Simulation summary

Within PBEsol+DMFT at 1200 K, paramagnetic, K₃Cu₃MnF₁₂ in C2/c, monoclinic (double counting: following, kelvin: 1200) is found to have a paramagnet's largest lasting local moment along one axis by DMFT of 3.9 μB and a largest instantaneous local moment along one axis by DMFT of 3.97 μB. Within r2SCAN, NaGdTe₂ in R3̄m, rhombohedral is found to have a density of 5.59 g/cm³, an energy above competing phases of -102 meV/atom and a cohesive energy of 3.97 eV/atom. Within HSEsol, NaTlSe₂ in R3̄m, rhombohedral is found to have an energy of formation of -0.60 eV per atom. CrVO₃ in R3c, rhombohedral was studied in PBE, where its energy of formation equals -2.05 eV per atom.